DFT results

[transition-state theory on HSE06-D3(BJ)//r²SCAN+rVV10 (no better than guessing on published processes)] natively oxidized Cu (modeled by Cu2O(100), 5.6 μ-OH/nm²) vs amorphous SiO2 (4.1 OH/nm²), initial uptake of MoCl5 after the inhibitor trimethoxy(propyl)silane (100 Pa; a full layer wherever it stays), p_precursor = 10 Pa (remark: r2SCAN+rVV10 missed its lab check on sticking probabilities; first steps on ideal surfaces, not a film's selectivity; one patch of a glass that a learned potential made; the slab has a lower form; this approach missed its lab check on selectivity; uptake on SiO2 may be too low; uptake on oxidised Cu may be too high): decimal log of the ratio of uptake rates on oxidized Cu and on SiO2 at 250 °C = 0.3, decimal log of the ratio of uptake rates on oxidized Cu and on SiO2 at 400 °C = 1.1, decimal log of the ratio of uptake rates on oxidized Cu and on SiO2 at 550 °C = 1.6